Computed values

Formula & Space group & System & Method & Result \\
\hline
PbTe3 & P4/nmm & - & DFT (PBEsol) & N(E) within ~0.4 eV of E$_{F}$ 0.491 states/eV per atom \\
Si$_{5}$C$_{7}$ & Pmm2, No. 25 & neutral silicon antisite on the carbon site (site 6 of 7), supercell of 48 atoms & r²SCAN+D3(BJ) & N(E) within ~0.4 eV of E$_{F}$ 0.107 states/eV per atom \\
BaAg4As2 & P42/mnm & - & hybrid DFT (HSE06) & N(E) within ~0.4 eV of E$_{F}$ 0.145 states/eV per atom \\
rhombohedral Sb & - & substitutional titanium atom, site fraction 1/32 & DFT (PBEsol) & N(E) within ~0.4 eV of E$_{F}$ 0.450 states/eV per atom \\
CaCoGa$_{4}$ & Cmcm, No. 63 & germanium replacing gallium (4-fold site), 3.12% Ge doping & DFT (r2SCAN) & N(E) within ~0.4 eV of E$_{F}$ 0.475 states/eV per atom \\
Pd3Cu2In & C2/m & Sn substituting for In, 1 in 6 & HSEsol & N(E) within ~0.4 eV of E$_{F}$ 0.225 states/eV per atom \\
FeZrAs$_{2}$ & P4/nmm, No. 129 & neutral zirconium antisite on the iron site, supercell of 32 atoms & BEEF-vdW & N(E) within ~0.4 eV of E$_{F}$ 0.656 states/eV per atom \\
fluorite-type AuIn$_{2}$ & - & - & HSEsol & N(E) within ~0.4 eV of E$_{F}$ 0.303 states/eV per atom \\
B11 TiAg & P4/nmm, No. 129 & cobalt replacing silver, site fraction 1/16 & DFT (PBEsol) & N(E) within ~0.4 eV of E$_{F}$ 0.611 states/eV per atom \\
WTi$_{2}$IrO$_{8}$ & Cmm2, No. 35 & fluorine replacing oxygen (site 2 of 4), 12.5% F doping & HISS & N(E) within ~0.4 eV of E$_{F}$ 0.180 states/eV per atom \\
Mn5Si3-type Y$_{5}$Si$_{3}$ & - & - & HSE12s & N(E) within ~0.4 eV of E$_{F}$ 0.478 states/eV per atom \\
rock salt NbC & - & phosphorus replacing carbon, site fraction 1/27 & DFT (r2SCAN) & N(E) within ~0.4 eV of E$_{F}$ 0.366 states/eV per atom \\
Mg2Si & Pnma & Ba substituting for Mg (12-fold site), 1 in 16 & optPBE-vdW & N(E) within ~0.4 eV of E$_{F}$ 0.273 states/eV per atom \\
Ti3Ta3Ge4 & Amm2 & - & DFT (r2SCAN) & N(E) within ~0.4 eV of E$_{F}$ 0.360 states/eV per atom \\
Mg4AlSn & P4/mmm & neutral Sn vacancy, 24-atom cell & DFT (r2SCAN) & N(E) within ~0.4 eV of E$_{F}$ 0.351 states/eV per atom \\
Ba$_{2}$Au & I4/mmm, No. 139 & neutral missing barium atom, supercell of 27 atoms & DFT (PBEsol) & N(E) within ~0.4 eV of E$_{F}$ 0.910 states/eV per atom \\
La5Ir2Sb & Fmmm & neutral La vacancy (3-fold site), 32-atom cell & HISS & N(E) within ~0.4 eV of E$_{F}$ 0.700 states/eV per atom \\
Sn4Sb3Te & Cmmm & neutral Sb interstitial, 32-atom cell & DFT (PBEsol) & N(E) within ~0.4 eV of E$_{F}$ 0.444 states/eV per atom \\
Rb$_{2}$TcCl$_{6}$ & Fm$\bar{3}$m, No. 225 & neutral missing rubidium atom, supercell of 36 atoms & DFT (LDA) & N(E) within ~0.4 eV of E$_{F}$ 0.736 states/eV per atom \\
FeNiB & Pmma, No. 51 & - & DFT (r2SCAN) & N(E) within ~0.4 eV of E$_{F}$ 0.634 states/eV per atom; near-E$_{F}$ spin polarization -59.18 %; maximum spin magnetic moment on a single atom 2.685 μB \\
BaPt$_{2}$P & I4$_{1}$/amd, No. 141 & - & DFT (PBEsol) & N(E) within ~0.4 eV of E$_{F}$ 0.383 states/eV per atom \\
Ti$_{4}$SbN$_{2}$S & P$\bar{6}$m2, No. 187 & neutral carbon interstitial, supercell of 32 atoms & DFT (PBEsol) & N(E) within ~0.4 eV of E$_{F}$ 0.469 states/eV per atom \\
MgCu4Zn3 & P4/mmm & In substituting for Zn (site 3 of 3), 1 in 12 & vdW-DF-cx & N(E) within ~0.4 eV of E$_{F}$ 0.253 states/eV per atom \\
NbRu$_{2}$Al & Fm$\bar{3}$m, No. 225 & gold replacing aluminum, site fraction 1/8 & r²SCAN+rVV10 & N(E) within ~0.4 eV of E$_{F}$ 0.350 states/eV per atom \\